Simulation summary

Al on Si's site next to interstitial Cu in diamond cubic Si (Fd-3m) (charge 0, C3v symmetry) was studied in RPBE at r²SCAN's lattice, where its bond length Al-Si (the shortest at the defect, 64-site cell, one k-point) equals 2.357 Å.